amorphous InGaZnO4 quenched at 3 K/ps, O atom (bonded to 4 In and 1 Zn; 2.58 Å from the defect) at an O vacancy (charge 0; the missing O was bonded to 2 In and 1 Ga; nearest metals Ga at 1.5 Å, In at 1.8 Å, In at 2.4 Å, Zn at 3.2 Å and Zn at 3.2 Å) by DFT (r2SCAN) (remark: such values missed their lab check; a learned potential made the glass) -> quadrupole coupling C_Q of ¹⁷O -1.07 MHz, field-gradient asymmetry η 0.56